Calculated properties

| Compound | Symmetry | Case | Functional | Remark | Result |
|---|---|---|---|---|---|
| Na3LiH4Se4 | P2 | - | GGA-PBEsol | doubtful | direction-averaged hole mass m_h (harmonic mean) 1.278 m_e |
| La2OS2 | Ibam, orthorhombic | neutral Va(O) defect, 30-atom cell | r²SCAN | doubtful: the moment doesn't fit the electron count, so bands are partly filled on this k-mesh | calculated width of the largest electronic gap close to E_F 1.532 eV; calculated energy gap between occupied and unoccupied states 0.000 eV |